DFT results

amorphous InGaZnO4 with a low mass density of 5.24 g cm⁻³, O atom (bonded to 1 In, 1 Ga and 1 Zn; 2.76 Å from the defect) at interstitial H (charge -1; as a hydroxyl; nearest metals Zn at 2.5 Å, Ga at 2.5 Å, In at 2.6 Å, In at 2.7 Å and Zn at 3.0 Å) / LAK on r²SCAN geometries (remark: such values missed their lab check; a learned potential made the glass; metals trap two of the electrons, and in HSE06 such forms are almost never as stable as charge +1; includes a lasting rearrangement of the glass; the sign means little, as η is near 1) / quadrupole coupling C_Q of ¹⁷O: -5.49 MHz
amorphous Ga-Zn oxide (Ga:Zn = 1:2), O atom (bonded to 1 Ga and 3 Zn; 3.79 Å from the defect) at interstitial H (charge -1; as H on metal; nearest metals Ga at 1.6 Å, Zn at 1.8 Å, Zn at 2.8 Å, Ga at 2.9 Å and Ga at 2.9 Å) / HSE06 on r²SCAN geometries (remark: such values missed their lab check; a learned potential made the glass; usually not the lowest form at this charge) / quadrupole coupling C_Q of ¹⁷O: -2.40 MHz
amorphous In-Ga-Zn-O (In:Ga:Zn = 2:1:2), O atom (bonded to 2 In and 1 Zn; 2.81 Å from the defect) at an O vacancy holding one H (charge +1; as H on metal; the missing O was bonded to 1 In, 1 Ga and 1 Zn; nearest metals Ga at 1.8 Å, Zn at 1.9 Å, In at 2.2 Å, In at 3.5 Å and Ga at 3.5 Å) / HSE06 on r²SCAN geometries (remark: such values missed their lab check; a learned potential made the glass) / quadrupole coupling C_Q of ¹⁷O: 4.95 MHz
amorphous In-Ga-Zn oxide (In:Ga:Zn = 1:1:2), O atom (bonded to 2 Ga and 1 Zn at 1.83 to 2.11 Å), defect-free, quenched sample 6 / HSE06 on r²SCAN geometries (remark: such values missed their lab check; a learned potential made the glass) / quadrupole coupling C_Q of ¹⁷O: -4.24 MHz
amorphous In-Ga-Zn-O (In:Ga:Zn = 3:1:2), O atom (bonded to 2 In and 2 Zn; 3.98 Å from the defect) at interstitial H (charge -1; as H on metal; nearest metals Zn at 1.7 Å, In at 2.0 Å, Ga at 2.9 Å, Zn at 2.9 Å and Zn at 3.2 Å) / LAK on r²SCAN geometries (remark: such values missed their lab check; a learned potential made the glass; usually not the lowest form at this charge) / quadrupole coupling C_Q of ¹⁷O: 1.79 MHz
amorphous In-Ga-Zn-O (In:Ga:Zn = 1:3:6), O atom (bonded to 1 In, 1 Ga and 1 Zn; 3.77 Å from the defect) at an O vacancy holding one H (charge +1; as H on metal; the missing O was bonded to 2 In, 1 Ga and 1 Zn; nearest metals In at 1.8 Å, Zn at 2.2 Å, Ga at 2.2 Å, In at 2.5 Å and Zn at 3.4 Å) / HSE06 on r²SCAN geometries (remark: such values missed their lab check; a learned potential made the glass; includes a lasting rearrangement of the glass) / quadrupole coupling C_Q of ¹⁷O: 6.69 MHz
amorphous In-Ga-Zn-O (In:Ga:Zn = 4:2:3), O atom (bonded to 1 In, 1 Ga and 1 Zn at 1.95 to 2.11 Å), pristine, quenched model 1 / HSE06 on r²SCAN geometries (remark: such values missed their lab check; a learned potential made the glass) / quadrupole coupling C_Q of ¹⁷O: 4.48 MHz
amorphous In-Ga oxide (In:Ga = 1:2), O atom (bonded to 3 In and 1 Ga; 3.40 Å from the defect) at interstitial H (charge +1; as a hydroxyl; nearest metals Ga at 2.3 Å, In at 2.5 Å, Ga at 2.7 Å, Ga at 2.8 Å and In at 3.1 Å) / HSE06 on r²SCAN geometries (remark: such values missed their lab check; a learned potential made the glass) / quadrupole coupling C_Q of ¹⁷O: 1.42 MHz
amorphous In-Ga-Zn oxide (In:Ga:Zn = 10:1:1), O atom (bonded to 3 In; 3.03 Å from the defect) at an O vacancy (charge 0; the missing O was bonded to 3 In; nearest metals In at 1.9 Å, In at 2.0 Å, In at 2.3 Å, In at 3.5 Å and In at 3.8 Å) / DFT-r2SCAN (remark: such values missed their lab check; a learned potential made the glass; it may ionize in a larger cell) / quadrupole coupling C_Q of ¹⁷O: 6.23 MHz / field-gradient asymmetry η: 0.20
a-In-Zn-O (cation ratio In:Zn = 1:1), O atom (bonded to 3 In; 2.07 Å from the defect) at interstitial H (charge +1; as a hydroxyl; nearest metals Zn at 2.3 Å, Zn at 2.5 Å, In at 2.7 Å, Zn at 2.7 Å and In at 2.9 Å) / LAK on r²SCAN geometries (remark: such values missed their lab check; a learned potential made the glass; includes a lasting rearrangement of the glass) / quadrupole coupling C_Q of ¹⁷O: 4.79 MHz
amorphous Ga2O3, O atom (bonded to 3 Ga; 2.40 Å from the defect) at an O vacancy holding two H (charge 0; as two H on metals; the missing O was bonded to 3 Ga; nearest metals Ga at 1.6 Å, Ga at 1.8 Å, Ga at 2.7 Å, Ga at 2.8 Å and Ga at 3.4 Å) / HSE06 on r²SCAN geometries (remark: such values missed their lab check; a learned potential made the glass) / quadrupole coupling C_Q of ¹⁷O: 6.12 MHz
amorphous In-Ga-Zn-O (In:Ga:Zn = 4:1:1), O atom (bonded to 2 In and 1 Ga; to 3 In and 1 Ga without the defect; 3.66 Å from the defect) at interstitial H (charge -1; as H on metal; nearest metals In at 1.9 Å, In at 2.1 Å, In at 2.9 Å, In at 3.0 Å and Zn at 3.4 Å) / DFT-r2SCAN (remark: such values missed their lab check; a learned potential made the glass; usually not the lowest form at this charge; the sign means little, as η is near 1) / quadrupole coupling C_Q of ¹⁷O: 3.51 MHz / field-gradient asymmetry η: 0.94
amorphous In-Ga-Zn-O (In:Ga:Zn = 2:1:1), O atom (bonded to 2 In and 2 Zn; 2.43 Å from the defect) at an O vacancy holding two H (charge 0; as two H on metals; the missing O was bonded to 2 In and 2 Zn; nearest metals Zn at 2.0 Å, In at 2.1 Å, In at 2.2 Å, Zn at 2.5 Å and Zn at 3.4 Å) / LAK on r²SCAN geometries (remark: such values missed their lab check; a learned potential made the glass) / quadrupole coupling C_Q of ¹⁷O: -2.31 MHz
amorphous In-Ga-Zn-O (In:Ga:Zn = 1:3:2), O atom (bonded to 2 Ga and 1 Zn; 3.53 Å from the defect) at interstitial H (charge +1; as a hydroxyl; nearest metals Ga at 2.5 Å, Zn at 2.6 Å, Zn at 2.6 Å, Zn at 2.7 Å and Zn at 2.7 Å) / HSE06 on r²SCAN geometries (remark: such values missed their lab check; a learned potential made the glass) / quadrupole coupling C_Q of ¹⁷O: 4.97 MHz
non-crystalline In2O3, O atom (bonded to 4 In; 3.59 Å from the defect) at an O vacancy holding one H (charge -1; as H on metal; the missing O was bonded to 3 In; nearest metals In at 1.4 Å, In at 1.9 Å, In at 2.3 Å, In at 3.1 Å and In at 3.8 Å) / DFT-r2SCAN (remark: such values missed their lab check; a learned potential made the glass; metals trap two of the electrons, and in HSE06 such forms are almost never as stable as charge +1) / quadrupole coupling C_Q of ¹⁷O: 2.49 MHz / field-gradient asymmetry η: 0.09
amorphous In-Ga-Zn-O (In:Ga:Zn = 5:1:3), O atom (bonded to 3 In and 1 Zn; 2.75 Å from the defect) (the higher in coupling of 2 such) at an O vacancy holding one H (charge -1; as H on metal; the missing O was bonded to 2 In, 1 Ga and 1 Zn; nearest metals In at 1.8 Å, In at 1.9 Å, In at 2.7 Å, In at 3.3 Å and Ga at 3.6 Å) / LAK on r²SCAN geometries (remark: such values missed their lab check; a learned potential made the glass; it may ionize in a larger cell; metals trap two of the electrons, and in HSE06 such forms are almost never as stable as charge +1) / quadrupole coupling C_Q of ¹⁷O: 1.59 MHz
a-In-Ga-O (cation ratio In:Ga = 1:1), O atom (bonded to 2 In and 1 Ga at 1.82 to 2.14 Å), pristine, quenched model 2 / HSE06 on r²SCAN geometries (remark: such values missed their lab check; a learned potential made the glass) / quadrupole coupling C_Q of ¹⁷O: 5.91 MHz
a-In-Zn-O (cation ratio In:Zn = 1:2), O atom (bonded to 1 In and 2 Zn at 1.90 to 2.03 Å), pristine, quenched model 2 / r²SCAN with semicore states (remark: such values missed their lab check; a learned potential made the glass) / quadrupole coupling C_Q of ¹⁷O: 4.17 MHz
amorphous In-Ga-Zn-O (In:Ga:Zn = 5:1:6), O atom (bonded to 1 In, 1 Ga and 1 Zn; 2.79 Å from the defect) at an O vacancy (charge +2; the missing O was bonded to 1 In, 1 Ga and 2 Zn; nearest metals In at 2.2 Å, Zn at 2.6 Å, Zn at 2.8 Å, Ga at 2.9 Å and Zn at 3.0 Å) / LAK on r²SCAN geometries (remark: such values missed their lab check; a learned potential made the glass; the structure isn't a minimum in HSE06) / quadrupole coupling C_Q of ¹⁷O: 2.89 MHz
a-Ga-Zn-O (cation ratio Ga:Zn = 1:5), O atom (bonded to 4 Zn at 1.90 to 2.03 Å), pristine, quenched model 1 / r²SCAN with semicore states (remark: such values missed their lab check; a learned potential made the glass; the sign means little, as η is near 1) / quadrupole coupling C_Q of ¹⁷O: -1.83 MHz
amorphous In-Ga-Zn oxide (In:Ga:Zn = 3:1:1), O atom (bonded to 3 In and 1 Zn; 2.90 Å from the defect) at an O vacancy holding one H (charge +1; as H on metal; the missing O was bonded to 3 In and 1 Ga; nearest metals Ga at 1.7 Å, In at 2.3 Å, In at 2.6 Å, In at 2.7 Å and In at 3.3 Å) / LAK on r²SCAN geometries (remark: such values missed their lab check; a learned potential made the glass) / quadrupole coupling C_Q of ¹⁷O: 1.89 MHz
amorphous In-Ga-Zn-O (In:Ga:Zn = 3:2:1), O atom (bonded to 2 In and 1 Ga at 1.83 to 2.11 Å), pristine, quenched model 2 / HSE06 on r²SCAN geometries (remark: such values missed their lab check; a learned potential made the glass) / quadrupole coupling C_Q of ¹⁷O: 5.43 MHz